* a-InGaZnO4 (cooling rate 3 K/ps), O atom (bonded to 1 In and 2 Ga; 2.63 Å from the defect) at interstitial H (charge -1; as H on metal; nearest metals Zn at 1.6 Å, Zn at 1.7 Å, Ga at 2.7 Å, In at 2.9 Å and In at 3.3 Å): LAK on r2SCAN geometries (remark: such values missed their lab check; a learned potential made the glass; usually not the lowest form at this charge) NQCC C_Q for ¹⁷O 5.34 MHz
* In-Ga-Zn oxide (amorphous, 1:3:2 metal atomic ratio), O atom (bonded to 2 Ga and 1 Zn at 1.84 to 1.97 Å) (the higher in coupling of 2 such), quenched structure 3, no defects: LAK on r2SCAN geometries (remark: such values missed their lab check; a learned potential made the glass) NQCC C_Q for ¹⁷O 4.25 MHz
* In-Ga-Zn oxide (amorphous, 3:1:2 metal atomic ratio), O atom (bonded to 2 In and 2 Zn; to 2 In and 1 Zn without the defect; 2.59 Å from the defect) at interstitial H (charge -1; as H on metal; nearest metals Zn at 1.7 Å, In at 1.9 Å, In at 2.8 Å, Zn at 3.0 Å and Zn at 3.2 Å): LAK on r2SCAN geometries (remark: such values missed their lab check; a learned potential made the glass; usually not the lowest form at this charge; includes a lasting rearrangement of the glass) NQCC C_Q for ¹⁷O 2.55 MHz
* In-Ga-Zn oxide (amorphous, 5:1:3 metal atomic ratio), O atom (neighbours Ga at 1.83 Å (which has 4 O), Zn at 1.96 Å (4 O), Zn at 2.05 Å (4 O), In at 2.48 Å (6 O); 2.5 Å from the defect) at interstitial H (charge -1; as H on metal; nearest metals In at 1.8 Å, Zn at 1.9 Å, In at 2.3 Å, Ga at 2.5 Å and Zn at 3.4 Å): LAK on r2SCAN geometries (remark: such values missed their lab check; a learned potential made the glass; usually not the lowest form at this charge) NQCC C_Q for ¹⁷O 2.94 MHz, asymmetry parameter of the nuclear quadrupole interaction 0.28
* a-InZnO (In:Zn = 1:3), O atom (bonded to 4 Zn; 2.99 Å from the defect) at interstitial H (charge -1; as a hydroxyl; nearest metals Zn at 2.4 Å, In at 2.5 Å, Zn at 2.6 Å, In at 2.6 Å and Zn at 2.8 Å): LAK on r2SCAN geometries (remark: such values missed their lab check; a learned potential made the glass; metals trap two of the electrons, and in HSE06 such forms are almost never as stable as charge +1; includes a lasting rearrangement of the glass) NQCC C_Q for ¹⁷O 2.20 MHz
* In-Ga-Zn oxide (amorphous, 1:1:2 metal atomic ratio), O atom (bonded to 1 In, 1 Ga and 1 Zn at 1.89 to 2.08 Å), quenched structure 5, no defects: HSE06 on r2SCAN geometries (remark: such values missed their lab check; a learned potential made the glass; the sign means little, as η is near 1) NQCC C_Q for ¹⁷O 4.42 MHz
* In-Ga-Zn oxide (amorphous, 1:2:1 metal atomic ratio), O atom (bonded to 1 In, 1 Ga and 2 Zn at 1.82 to 2.37 Å), quenched structure 3, no defects: DFT-r2SCAN (remark: such values missed their lab check; a learned potential made the glass) NQCC C_Q for ¹⁷O 3.61 MHz, asymmetry parameter of the nuclear quadrupole interaction 0.53
* a-InGaO (In:Ga = 1:1), O atom (bonded to 1 In and 2 Ga; 3.10 Å from the defect) at interstitial H (charge +1; as a hydroxyl; nearest metals In at 2.7 Å, Ga at 2.7 Å, In at 2.7 Å, Ga at 2.8 Å and In at 2.9 Å): LAK on r2SCAN geometries (remark: such values missed their lab check; a learned potential made the glass; includes a lasting rearrangement of the glass) NQCC C_Q for ¹⁷O 3.35 MHz
* a-InGaO (In:Ga = 1:5), O atom (bonded to 1 In and 2 Ga at 1.81 to 2.20 Å), quenched structure 1, no defects: HSE06 on r2SCAN geometries (remark: such values missed their lab check; a learned potential made the glass) NQCC C_Q for ¹⁷O -4.60 MHz